Computed values

NaGe3P3 (space group Pmc21) / r2SCAN / density 3.48 g/cm³ / energy above competing phases -20 meV/atom / cohesive energy 3.49 eV/atom
FeCrO3 (space group R-3) / r2SCAN / density 5.26 g/cm³ / energy above competing phases 10 meV/atom / cohesive energy 5.38 eV/atom; vs experiment: FeCrO3 (R-3c): density 5 g/cm³
Fe3Sn7 (space group Im-3m) / r2SCAN / density 7.90 g/cm³ / energy above competing phases 228 meV/atom / cohesive energy 3.45 eV/atom / states at Fermi level 0.62 per eV per atom
Cl3CsCu2 (space group Cmcm) / r2SCAN+rVV10 / density 4.15 g/cm³ / energy above competing phases 31 meV/atom / cohesive energy 3.37 eV/atom
Hf8MnTe6 (space group Pmmn) / r2SCAN+rVV10 / density 10.05 g/cm³ / energy above competing phases 12 meV/atom / cohesive energy 5.49 eV/atom / states at Fermi level 0.48 per eV per atom
wurtzite InN (space group P63mc) / r2SCAN / density 6.86 g/cm³ / cohesive energy 3.69 eV/atom; vs experiment: density 6.89 g/cm³ (hexagonal), cohesive energy 3.86 eV per atom (heats of formation)
HoFe6Al6 (space group Immm) / r2SCAN / density 6.01 g/cm³ / energy above competing phases -6 meV/atom / states at Fermi level 0.46 per eV per atom
NaB3H8 (space group Pmn21) / r2SCAN+rVV10 / density 1.10 g/cm³ / energy above competing phases 56 meV/atom / cohesive energy 3.44 eV/atom
C3Cr2Ta2 (space group R-3m), non-spin-polarized / r2SCAN / density 11.11 g/cm³ / cohesive energy 6.82 eV/atom / states at Fermi level 0.481 per eV per atom
CrB-type SrSi (space group Cmcm) / r2SCAN / density 3.47 g/cm³ / energy above competing phases -50 meV/atom / cohesive energy 3.78 eV/atom / states at Fermi level 0.28 per eV per atom; vs experiment: density 3.39 g/cm³ (CrB type (CaSi isotype), single crystal)
LiBa2Fe2N3 (space group C2/c) / r2SCAN / density 5.27 g/cm³ / energy above competing phases -58 meV/atom / cohesive energy 4.32 eV/atom
Ge7Rh12Y2 (space group P-6) / r2SCAN / density 9.75 g/cm³ / energy above competing phases -8 meV/atom / cohesive energy 5.55 eV/atom / states at Fermi level 0.34 per eV per atom
cubic Laves phase CaNi2 / r2SCAN / density 5.80 g/cm³ / energy above competing phases -4 meV/atom / cohesive energy 3.92 eV/atom / states at Fermi level 0.74 per eV per atom
Zr4TiN5 (space group I4/m) / r2SCAN / density 6.91 g/cm³ / energy above competing phases 49 meV/atom / cohesive energy 7.04 eV/atom / states at Fermi level 0.37 per eV per atom
GeIn2Te (space group I-42d) / r2SCAN+rVV10 / density 5.54 g/cm³ / energy above competing phases 6 meV/atom / cohesive energy 3.18 eV/atom
NaLi2Bi (space group Fm-3m) / r2SCAN / density 4.86 g/cm³ / energy above competing phases -10 meV/atom / cohesive energy 2.24 eV/atom